Computed values

At the PBE0-D3(BJ)//ωB97X-D3(BJ) level, the gas-phase dissociation GeCl2(NHMe2) → GeCl(NHMe2) + Cl (remark: not checked against measurements) shows a ΔE_diss(0 K) of 4.15 eV. At the CCSD(T)//ωB97X-D3(BJ) level, the gas-phase dissociation HCOOMe → CH3OCO + H (parent molecule: methyl formate) (remark: not checked against measurements) shows a ΔE_diss(0 K) of 4.22 eV. At the B2GP-PLYP-D3(BJ)//ωB97X-D3(BJ) level, the gas-phase dissociation MoO2(NEt2) → MoO2 + NEt2 (remark: not checked against measurements) shows a ΔE_diss(0 K) of 4.04 eV. At the ωB97M-V//ωB97X-D3(BJ) level, the gas-phase dissociation Mo(tBu)F5 → Mo(tBu)F4 + F (remark: not checked against measurements) shows a ΔE_diss(0 K) of 3.22 eV. At the r2SCAN-D4//ωB97X-D3(BJ) level, the gas-phase dissociation Et2S → CH3CH2S + C2H5 (parent molecule: diethyl sulfide) (remark: not checked against measurements) shows a ΔE_diss(0 K) of 2.77 eV. At the r2SCAN-D4//ωB97X-D3(BJ) level, the gas-phase dissociation FeI(CO)3 → Fe(CO)3 + I (remark: not checked against measurements; a ground state's spin is unsure) shows a ΔE_diss(0 K) of 2.44 eV. At the r2SCAN-D4//ωB97X-D3(BJ) level, SiFI3 → SiI3 + F (gas phase) (remark: not checked against measurements) shows a ΔE_diss(0 K) of 5.97 eV. At the ωB97M-V//ωB97X-D3(BJ) level, the gas-phase dissociation In(allyl) → In + allyl (remark: not checked against measurements; a structure keeps a stray imaginary mode) shows a ΔE_diss(0 K) of 1.88 eV. According to PBE0-D3(BJ)//ωB97X-D3(BJ), CH2BrI → CHBrI + H (gas phase) (remark: not checked against measurements) has a ΔE_diss(0 K) of 3.94 eV. At the ωB97M-V//ωB97X-D3(BJ) level, the gas-phase dissociation MoCp(CO)2(NO) → MoCp(CO)(NO) + CO (remark: not checked against measurements) shows a ΔE_diss(0 K) of 2.04 eV. According to B2GP-PLYP-D3(BJ)//ωB97X-D3(BJ), CHFI → CHF + I (gas phase) (remark: not checked against measurements) has a ΔE_diss(0 K) of 2.16 eV. At the r2SCAN-D4//ωB97X-D3(BJ) level, the gas-phase dissociation InH3(NCMe) → InH3 + MeCN (NCMe: acetonitrile) (remark: not checked against measurements) shows a ΔE_diss(0 K) of 0.57 eV. At the PBE0-D3(BJ)//ωB97X-D3(BJ) level, TiCl2I → TiCl2 + I (gas phase) (remark: not checked against measurements) shows a ΔE_diss(0 K) of 3.04 eV. According to PBE0-D3(BJ)//ωB97X-D3(BJ), the gas-phase dissociation ZrCl2(NMe2) → ZrCl2 + NMe2 (remark: not checked against measurements) has a ΔE_diss(0 K) of 4.02 eV. According to PBE0-D3(BJ)//ωB97X-D3(BJ), MoH2Cl2 → MoH2Cl + Cl (gas phase) (remark: not checked against measurements) has a ΔE_diss(0 K) of 3.96 eV. According to r2SCAN-D4//ωB97X-D3(BJ), the gas-phase dissociation Te(NMe2)(OH) → Te(NMe2) + OH (remark: not checked against measurements) has a ΔE_diss(0 K) of 2.59 eV. At the CCSD(T)//ωB97X-D3(BJ) level, SiHF2I → SiHFI + F (gas phase) (remark: not checked against measurements) shows a ΔE_diss(0 K) of 6.71 eV. At the CCSD(T)//ωB97X-D3(BJ) level, MoOBr → MoBr + O (gas phase) (remark: not checked against measurements; some of this molecule's thresholds have a large triples correction) shows a ΔE_diss(0 K) of 6.30 eV. According to r2SCAN-D4//ωB97X-D3(BJ), the gas-phase dissociation SnMe(OMe)3 → SnMe(OMe)2 + OCH3 (remark: not checked against measurements) has a ΔE_diss(0 K) of 2.97 eV. At the PBE0-D3(BJ)//ωB97X-D3(BJ) level, the gas-phase dissociation BMe2(NEtMe) → BMe(NEtMe) + CH3 (remark: not checked against measurements) shows a ΔE_diss(0 K) of 4.20 eV. At the ωB97M-V//ωB97X-D3(BJ) level, the gas-phase dissociation GeCl3(StBu) → GeCl3 + StBu (remark: not checked against measurements) shows a ΔE_diss(0 K) of 3.08 eV. According to r2SCAN-D4//ωB97X-D3(BJ), BH2(PH3) → BH(PH3) + H (gas phase) (remark: not checked against measurements) has a ΔE_diss(0 K) of 4.03 eV. At the PBE0-D3(BJ)//ωB97X-D3(BJ) level, BBr2(SH) → BBr(SH) + Br (gas phase) (remark: not checked against measurements) shows a ΔE_diss(0 K) of 4.18 eV. According to PBE0-D3(BJ)//ωB97X-D3(BJ), the gas-phase dissociation SnH3F → SnH3 + F (remark: not checked against measurements) has a ΔE_diss(0 K) of 4.87 eV.